- TaSbO5 [Pm, #6], under 12 GPa pressure: HSE06@PBE calculated bandgap 4.60 eV
- ordered CuIn0.5Al0.5O2 [P2/m, #10]: GW (G₀W₀@PBE) calculated bandgap 2.27 eV
- ordered GaP0.5Sb0.5 [P-4m2, #115], keeping the In2PSb lattice: PBE+D3 calculated bandgap 0.00 eV
- W2MoO9 [Cmmm, #65], +2% isotropic strain within the (001) plane: HSE06@PBE calculated bandgap 1.84 eV